Simulation summary

crystal & space group & system & method & remark & surface energy per unit area [J m⁻²] \\
\hline
tetragonal CdSb₂(211) & I4₁22 & - & r2SCAN+rVV10 & - & 0.49 \\
Zn(OH)2·H2O & P1 & (100) surface & PBEsol & - & 0.30 \\
In4Sb3P & Pmm2 & (122) surface & r2SCAN+rVV10 & - & 0.58 \\
tetragonal LaZn₁₀Al(210) & I4₁/amd & - & r²SCAN & - & 1.05 \\
cubic Pd₃CuIn₄(111) & Im3̄m & - & r²SCAN & - & 1.01 \\
rhombohedral CaScTaNbO₃N₃(101̄4) & R3 & - & r²SCAN & - & 1.50 \\
triclinic TeSe(110) & P1 & - & r2SCAN+rVV10 & - & 0.24 \\
trigonal Sr₃Pd₂Cu(011̄1) & P3̄m1 & - & r²SCAN & perhaps lowered by a distortion & 0.57 \\
Ta4NbRe3 & P4/mmm & (103) surface & PBEsol & - & 3.37 \\
monoclinic NbAs₂(101̄) & C2/m & - & r²SCAN & - & 1.06 \\
VRuB4 & Pmmn & (111) surface & r²SCAN & - & 2.88 \\
tetragonal MgAs₂(211) & I4₁22 & - & r2SCAN+rVV10 & may be polar & 0.79 \\
monoclinic Pt₂Sn₂SeS(100) & P2₁ & - & r²SCAN & - & 0.57 \\
tetragonal Ag₂BiNi₂V₃O₁₂(110) & I4₁/acd & - & r2SCAN+U & - & 0.81 \\
cubic Ba₆ThO₈(111) & Fm3̄m & - & r²SCAN & - & 0.68 \\
orthorhombic MgCoIrS₄(110) & Imma & no spin & r²SCAN & - & 0.95 \\
triclinic PbAl₉P₉Te₂S₃₆(001) & P1 & - & r2SCAN+rVV10 & - & 0.14 \\
monoclinic Re₄Os₄Ge₁₃(213̄) & C2/c & - & r²SCAN & - & 1.60 \\
triclinic Zr₄O₅N₂(11̄1) & P1 & - & r²SCAN & - & 1.08 \\
tetragonal Mo₂Al₂GeSi(001) & P4mm & - & r²SCAN & - & 1.22 \\
orthorhombic Ta₂Nb₄PtAl(211) & Pmmm & - & r²SCAN & - & 2.41 \\
triclinic TlCu₃In₆SiTe₁₃(121) & P1 & - & r2SCAN+rVV10 & - & 0.44 \\
chalcopyrite BeGeP₂(112) & - & - & r²SCAN & may be polar & 1.33 \\
trigonal Co₂AlSi₂(101̄1) & P3m1 & no spin & r²SCAN & - & 1.85 \\
tetragonal Os₄Al₄Ge₃(104) & P4̄c2 & - & r²SCAN & may be polar & 1.95 \\
orthorhombic MgTi₂N₃(001) & Immm & - & r²SCAN & - & 1.27 \\
HfTi2Nb4Mo & R3m & (11-20) surface & r²SCAN & - & 2.12 \\
tetragonal BiSnSe₂(113) & P4/mmm & - & r2SCAN+rVV10 & - & 0.21 \\
RbSbS2 & C2/c & (021) surface & r2SCAN+rVV10 & - & 0.29 \\
IrSn4 & P3121 & (11-20) surface & r²SCAN & - & 0.79 \\
AgTe3 & R-3m & (10-14) surface & r2SCAN+rVV10 & - & 0.29 \\
trigonal Sn₂SbAs₃(123̄2) & P3̄m1 & - & r2SCAN+rVV10 & - & 0.59 \\